First-principles data

Crystal & Symmetry & Theory & Remark & Result \\
\hline
thulium cadmium nitride (Tm$_{3}$CdN) & Pm$\bar{3}$m, #221 & HSE06 & 4f levels left out & calculated band gap 0.00 eV \\
Zr2FeNiSb2 & R3m & r2SCAN & - & calculated band gap 1.01 eV \\
CsAuGeSe$_{3}$ & C2/m, #12 & HSEsol & - & calculated band gap 1.90 eV \\
magnesium manganese iridium boride (Mg$_{2}$MnIr$_{5}$B$_{2}$) & P4/mbm, #127 & r2SCAN & - & largest atomic moment 3.42 μB; magnetisation 0.00 T; size of the spin polarisation at Fermi level 0.00 %; lead of parallel spins over the best other order -128 meV per magnetic atom \\